Calculated properties

We ran r2SCAN + T-matrix and Boltzmann transport on Si on Be's site in wurtzite BeO (space group P63mc) (charge +2, no free-carrier scattering, averaged over directions) (remark: this method missed its lab check on dopants that give free carriers; the defect's scattering is probably a little low) and found that its concentration of defects at which the phonon thermal conductivity at 300 K falls by 10% is 9.4e+18 cm⁻³ and its concentration of defects at which the phonon thermal conductivity at 300 K falls by 50% is 1.3e+20 cm⁻³.
When an O atom (bonded to 1 In, 1 Ga and 1 Zn; 3.90 Å from the defect) at interstitial H (charge +1; as a hydroxyl; nearest metals Ga at 2.3 Å, In at 2.7 Å, In at 2.8 Å, Ga at 2.8 Å and In at 3.0 Å) in amorphous-phase InGaZnO4 is calculated with r²SCAN (remark: not checked against measurements; a learned potential made the glass; without the cell's charged background, about 0.2 eV higher per unit of positive charge; with the core hole its sign may differ), the ΔEB(O 1s, initial state) with respect to the pristine-film O average is 0.16 eV and the ΔEB(O 1s, initial state) with respect to the same site in the defect-free cell is 0.16 eV.
When nitrogen vacancy near the Al2O3/GaN(0001) interface (6.2 Å into the GaN from interface 2, the N face, (000-1), of GaN against Al2O3, total charge +2, reaction: H in the N vacancy → the vacancy + H on a nearby anion) is calculated with r²SCAN (remark: one path at one site in one model; the products have a lower arrangement; only H's modes are counted; not checked against measurements), the ZPE(TS) − ZPE(initial state), H isotope is 0.016 eV, the zero-point vibrational energy (ZPVE) correction to the forward barrier height, deuterium case is 0.011 eV, the change in reverse barrier height due to zero-point energy, H case is -0.158 eV, the ΔE_ZPE,rev (D) is -0.112 eV, the reaction ZPE change, products minus reactants, with ¹H is 0.174 eV and the ZPE correction to the reaction energy (D) is 0.123 eV.
We ran r2SCAN on r2SCAN+rVV10 geometries on a Ge atom (in ClGe; bonded to Cl, and to 3 Ru of the surface) of reacted GeCl4 (split into ClGe (on Ru) and 3 × Cl (on Ru)) on clean Ru(0001) (surface concentration Γ = 0.99 nm⁻²) (remark: other products may be lower) and found that its ground-state q_Bader(Ge) is 0.59 e, its net Bader charge of the core-ionized germanium atom, core-hole charge included is 0.33 e and its Bader electrons gained by the adsorbate upon core-hole creation (overestimates the charge transfer) is 1.19.
We ran ωB97M(2)//PBE0-D3(BJ) on the gas-phase reaction Ga(dmp) → Ga + dmp (dmp: 3-dimethylaminopropyl) (remark: not checked against measurements) and found that its BDE_298 is 295.2 kJ/mol.
When polar orthorhombic (Pca21) Hf0.5Zr0.5O2 with Sc on 6.25% of the cation sites and compensating vacancies on 1.56% of the O sites ((001) film, +1% biaxial strain, one Hf15Zr15Sc2O63 SQS) is calculated with r2SCAN+rVV10, the volume per cation site is 33.97 Å³, the ⟨δ_polar⟩ of the anions from fluorite sites is 0.263 Å and the mean of the two in-plane normal stresses (positive in tension) is 4.4 GPa.
When loss of neutral CO on electron ionization of gas-phase Pt(CO) to leave Pt⁺ and 2 free electrons is calculated with CCSD(T)//ωB97X-D3(BJ) (remark: not checked against measurements; a large triples correction; includes a large, rough spin-orbit shift), the thermochemical onset at 0 K is 11.73 eV.
When the reaction Hf(MeCp)2Me2 → C14H19Hf* + H* (by C-H scission; Hf(MeCp)2Me2 = dimethylbis(methylcyclopentadienyl)hafnium) at a full inhibitor layer of aniline (bound by aniline → C6H6N* + ½ H2; 2.0 per nm²), less one molecule per cell, on clean W(110) (in-plane cell area 1.48 nm²) is calculated with optB88-vdW//r2SCAN+rVV10 (remark: not checked against measurements), the reaction energy from the separated reactants to the adsorbed products is -1.68 eV.
We ran r2SCAN+rVV10 with HSE06 band edges on gallium on the molybdenum site in rhombohedral MoS2 (under the most favourable growth conditions for the dopant, Δμ_Ga = -2.04 eV and Δμ_Mo = -2.97 eV relative to the elemental phases) (remark: not converged with the cell's size; not checked against measurements) and found that its charge-state +1 formation energy (EF at the VB maximum) is 4.04 eV.
When aqueous B–N hydrolysis (cluster: B(OH)2-NHSiH3, model for: SiBN, reagent: H2O, assisting species: H3PO4) (3 extra explicit H2O, [etchant] = 1 M, associative pathway) is calculated with ωB97M-V/C-PCM//B3LYP-D4 (remark: this method missed its lab check; the change with temperature is unreliable), the log10 k (Eyring, per bond, k in s⁻¹, 80 °C, 1 M etchant) is 0.6 and the log10 k (Eyring, per bond, k in s⁻¹, 160 °C, 1 M etchant) is 1.1.
We ran transition-state theory on r2SCAN+rVV10 on the etch step (*Si)SiF3 + HF(g) + NH3(g) → *SiH + NH3(g) + SiF4(g) (HF breaking the last Si-Si back bond, with NH3 as the proton's relay; once the site has reacted with 2 HF) on H-Si(110) surface with each top Si atom singly terminated (A_cell = 1.25 nm²) (remark: this method missed its lab check on barriers) and found that its log10 of the rate constant of crossing the barrier in s⁻¹ (from an intermediate, 25 °C) is 5.7, its log10 of the rate constant of crossing the barrier in s⁻¹ (from an intermediate, 250 °C) is 9.2 and its log10 of the rate constant of crossing the barrier in s⁻¹ (from an intermediate, 600 °C) is 11.0.
We ran r²SCAN on Al solute at the bcc Mo Σ3 (110) twist boundary (substitutional at Mo site, 1.19 solute atoms/nm²) (remark: the solute's site lies off the boundary plane) and found that its smallest distance between an aluminum atom and any molybdenum atom is 2.70 Å, its net atomic charge of the Al solute from Bader analysis is 1.03 e and its additional expansion perpendicular to the boundary plane vs. the clean boundary is -0.01 Å.
We ran scalar-relativistic ωB97M-V on an isolated system of one neutral neon atom and one neutral scandium atom (lowest electronic state obtained, classical binary collision, repulsive part of the potential only, energy in the centre-of-mass frame) (remark: not checked against measurements) and found that its transport cross section at 100 eV is 2.59 Å², its transport cross section at 300 eV is 1.38 Å², its transport cross section at 1000 eV is 0.655 Å² and its transport cross section at 3000 eV is 0.271 Å².
We ran DLPNO-CCSD(T)/CBS//B3LYP-D4 plus ωB97M-V/SMD solvation on the aqueous oxidation of the Si-H bond of SiH(SiH3)2-H (a cluster model of silicon) by H2O2 with HF (3 additional explicit water molecules, 1 M preassociated etchant, single-step oxidation) (remark: this method missed its lab check; the change with temperature is unreliable; B3LYP-D4 and ωB97M-V disagree, so the saddle may be misplaced) and found that its log10(k_Eyring/s⁻¹) per bond at 80 °C with 1 mol/L pre-associated etchant is -10.2.
We ran RPBE//rev-vdW-DF2 on the elementary step MoOBr4* + * → MoBr4* + O* on tetragonal MoSi2(112) with Si termination (remark: the surface itself rearranges; a lower path, on which other bonds change too, may exist; only an estimate, as no saddle converged) and found that its energy barrier for the surface reaction from the adsorbed initial state is 0.63 eV.
We ran r²SCAN on wurtzite-structure Al0.75Sc0.25N with 2.08% of its cation sites occupied by La (stress-free, one Al35Sc12LaN48 SQS, most favourable unconstrained ferroelectric reversal path identified in a cell of 48 f.u.) (remark: not checked against measurements) and found that its polarization reversal barrier is 78.4 meV per formula unit.
When Si–H bond scission by HF(aq) in the SiH(SiH3)2–H cluster model of Si (3 extra explicit H2O, [etchant] = 1 M, associative pathway) is calculated with r2SCAN-D4/SMD//B3LYP-D4 (remark: this method missed its lab check; the change with temperature is unreliable), the log10 k (Eyring, per bond, k in s⁻¹, 80 °C, 1 M etchant) is -0.4.
We ran TASK on r2SCAN geometries on 4H-SiC (P63mc) with Ga on 2.08% of the C sites (1.0×10²¹ cm⁻³) (periodic array of neutral dopants, site beside 4 Si (hexagonal), at the undoped r2SCAN lattice, site symmetry 3m, no spin-orbit coupling) (remark: not checked against measurements; another form is close in energy, and other methods may prefer it) and found that its doping-induced energy shift of the lowest sublevel of the split minority-spin conduction band minimum is -0.128 eV, its spectral weight of the lowest level of the split conduction band edge (minority spin) is 30 %, its energy of the second-lowest minority-spin CBM-derived level relative to the undoped CBM is 0.069 eV and its spectral weight of the next-to-lowest minority-spin level formed by the splitting of the bottom of the conduction band is 65 %.
We ran harmonic transition-state theory on rev-vdW-DF2 on H* + Ta(CH3)F4* → CH4* + TaF4* on Al-terminated Al3Ta(110) (remark: this method missed its lab check on barriers) and found that its lg(k_rev/s⁻¹) at 300 °C, site-normalised, unit coverages is 0.2.
When gaseous TaCl3(NH2) (name: amidotrichlorotantalum) is calculated with binary-encounter-Bethe (BEB) theory on Hartree-Fock orbitals with an ωB97M-V threshold (remark: not checked against measurements; Hartree-Fock's electronic state may differ from DFT's), the σ_ion (total, electron impact, 50 eV) is 14.9 Å², the σ_ion (total, electron impact, 70 eV) is 15.7 Å², the σ_ion (total, electron impact, 100 eV) is 15.2 Å², the σ_ion (total, electron impact, 200 eV) is 12.0 Å², the σ_ion (total, electron impact, 500 eV) is 6.96 Å² and the σ_ion (total, electron impact, 1000 eV) is 4.21 Å².
When the gas-phase dissociative ionization e⁻ + AlBr3(SMe2) → AlBr3 + Me2S⁺ + 2 e⁻ is calculated with B2GP-PLYP-D3(BJ)//ωB97X-D3(BJ) (remark: not checked against measurements), the thermochemical onset at 0 K is 9.83 eV.
We ran LDA on a 6-layer stack of H-MoTe2 in AbA BcB CaC AbA BcB CaC stacking (stacking written from the bottom layer up, anion sites capitalized) (remark: not checked against measurements) and found that its in-plane lattice constant held at the single-layer value is 3.465 Å, its ΔV (top vacuum − bottom vacuum) is -346.4 mV and its out-of-plane 2D polarization (positive upward) is -3.067 pC/m.
When Si-substituted Pca2₁ ZrO2, 6.25% of cation sites ((111) film with εxx = εyy = 0% in the film plane, one quasirandom Zr30Si2O64 supercell, monodomain, index 1 for the long axis, index 3 for the polarization direction relative to fluorite) is calculated with r²SCAN (remark: not checked against measurements; the polar phase is strongly distorted), the elastic constant C11 is 286 GPa, the elastic constant C22 is 364 GPa, the elastic constant C33 is 375 GPa, the elastic constant C23 is 128 GPa, the elastic constant C13 is 90 GPa and the elastic constant C12 is 109 GPa.
We ran r²SCAN on a Ga atom (bonded to 5 O; 3.53 Å from the defect) at an O vacancy holding one H (charge +1; as H on metal; the missing O was bonded to 3 Ga; nearest metals Ga at 2.0 Å, Ga at 2.4 Å, Ga at 2.5 Å, Ga at 3.1 Å and Zn at 3.5 Å) in a-Ga-Zn-O (cation ratio Ga:Zn = 5:1) (remark: such values missed their lab check; a learned potential made the glass; the sign means little, as η is near 1) and found that its ⁷¹Ga C_Q is 9.0 MHz and its EFG asymmetry parameter η is 0.92.
We ran DD-PBE0 on HSE06 geometries on platinum on the silicon site in alpha-quartz SiO2 (space group P3_221, trigonal) (charge 0, spin 1, about C2 symmetry, nucleus: Pt with 4 O at 1.87 to 1.89 Å, part of the defect and with the most spin) (remark: transition-metal guests' couplings missed their lab check; much of the isotropic part may be the PAW potential's error; the orbital term is left out, and may be large) and found that its isotropic ¹⁹⁵Pt hyperfine coupling constant A_iso is -765 MHz.
When a Ga atom (in C2H6Ga; bonded to 2 C, and to 2 Ni of the surface) of reacted GaMe3 (split into C2H6Ga (on Ni) and CH3 (on Al and Ni)) on bare NiAl(110) (coverage 1.08 per nm²) is calculated with PBEsol ΔSCF on r2SCAN+rVV10 geometries (remark: not checked against measurements; other products may be lower), the core-level Ga 2p3/2 binding-energy shift (relative to Ga bonded to 3 C in gaseous GaMe3, after adding the adsorbate-free surface's work function) is -2.12 eV.
We ran RPBE//rev-vdW-DF2 on CHCHCCHCH* on Cu(111) (remark: the same calculation in rev-vdW-DF2 missed its lab check) and found that its formation energy referenced to gas-phase CH4 and H2 is 8.94 eV.
When gold on the zinc site in ZnO (orientationally averaged, 1×10²⁰ cm⁻³ defects in the -1 charge state, Au displaced from the lattice site on relaxation, without phonon–carrier scattering) is calculated with HSE06 (partly with r2SCAN force constants) + T-matrix and Boltzmann transport (remark: the same calculation in r2SCAN missed its lab check on dopants that give free carriers; the defect's scattering is probably a little low), the phonon thermal conductivity at 300 K with defect-induced force-constant changes but no mass difference is 35.4 W m⁻¹ K⁻¹.
We ran r²SCAN on nickel on the silicon site in 4H-SiC (at a hexagonal (h) Si lattice site, total spin moment 1 μB in the +1 charge state and 2 μB in the 0 charge state) (remark: such values missed their lab check) and found that its energy released on relaxing charge state +1 from the equilibrium geometry of charge state 0 to its own is 0.23 eV, its Huang–Rhys factor on the q = +1 potential energy surface, starting from the q = 0 structure is 3.9, its effective harmonic phonon energy of the q = +1 potential energy curve in the +1/0 configuration coordinate diagram is 44 meV, its energy released on relaxing charge state 0 from the equilibrium geometry of charge state +1 to its own is 0.24 eV, its Huang–Rhys factor on the q = 0 potential energy surface, starting from the q = +1 structure is 3.9 and its effective harmonic phonon energy of the q = 0 potential energy curve in the +1/0 configuration coordinate diagram is 49 meV.
We ran scalar-relativistic PBE0 on an isolated system of one neutral krypton atom and one neutral tin atom (ΔE = E_pair − ΣE_atom, lowest electronic state identified) (remark: not checked against measurements) and found that its interaction potential at an internuclear distance of 1.3 Å is 67.58 eV, its interaction potential at an internuclear distance of 1.4 Å is 46.93 eV, its interaction potential at an internuclear distance of 1.5 Å is 32.66 eV, its interaction potential at an internuclear distance of 1.6 Å is 22.72 eV, its interaction potential at an internuclear distance of 1.8 Å is 10.98 eV and its interaction potential at an internuclear distance of 2 Å is 5.261 eV.
When the gas-phase reaction WOF4(NMe3) → WOF4 + NMe3 is calculated with a collision-limit estimate on r2SCAN-D4//PBE0-D3(BJ) (remark: not checked against measurements), the upper limit of log10 k∞ (k∞ in s⁻¹) at 200 °C is 6.6, the upper limit of log10 k∞ (k∞ in s⁻¹) at 300 °C is 8.6 and the upper limit of log10 k∞ (k∞ in s⁻¹) at 400 °C is 10.0.
When gaseous ZrF2(NMe2) (name: (dimethylamido)difluorozirconium) is calculated with binary-encounter-Bethe (BEB) theory on Hartree-Fock orbitals with an ωB97M-V threshold (remark: not checked against measurements; Hartree-Fock's electronic state may differ from DFT's), the σ_ion (total, electron impact, 8 eV) is 0.218 Å², the σ_ion (total, electron impact, 10 eV) is 0.583 Å², the σ_ion (total, electron impact, 12 eV) is 1.11 Å², the σ_ion (total, electron impact, 15 eV) is 1.94 Å², the σ_ion (total, electron impact, 20 eV) is 4.22 Å² and the σ_ion (total, electron impact, 30 eV) is 8.20 Å².